## fluorite-type AuAl2, under uniaxial strain of -1.5% in the [001] direction
EAM (force field) results
energy relative to the unstrained cell: -0.574 meV/atom
uniaxial stress, positive in tension: 0.592 GPa

## Ba4HfZrTi2O12 (space group I4/mmm), +1% biaxial strain in the (001) plane
PET-OMat-S (machine-learned potential) results
energy relative to the unstrained cell: 2.751 meV/atom
mean in-plane stress, positive in tension: 3.058 GPa

## fluorite-type PtAl2, +2% biaxial strain parallel to (001)
MEAM (force field) results
energy relative to the unstrained cell: -3.971 meV/atom
mean in-plane stress, positive in tension: -0.596 GPa

## cubic SrTiO3 (space group Pm-3m), +1.6% biaxial strain parallel to (001)
DFT (PBEsol) results
energy relative to the unstrained cell: 6.822 meV/atom
mean in-plane stress, positive in tension: 5.814 GPa

## GeSi3 (space group P2/m), +1.6% biaxial strain in the (001) plane
GFN1-xTB (tight binding) results
energy relative to the unstrained cell: 5.639 meV/atom
mean in-plane stress, positive in tension: 2.448 GPa

## TiSn3S4Se4 (space group P3m1), +1.5% biaxial strain parallel to (0001)
SevenNet-0+D3(BJ) (machine-learned potential) results
energy relative to the unstrained cell: 3.792 meV/atom
mean in-plane stress, positive in tension: 1.734 GPa

## NbMnC (space group Pnc2), under uniaxial strain of +1.2% in the [001] direction
SevenNet-0 (machine-learned potential) results
energy relative to the unstrained cell: 0.524 meV/atom
uniaxial stress, positive in tension: 1.172 GPa

## Mo4SeTe7 (space group P3m1), +1.5% (0001) biaxial strain, out-of-plane dimension fixed
DFT-LDA results
energy relative to the unstrained cell: 5.996 meV/atom
mean in-plane stress, positive in tension: 2.578 GPa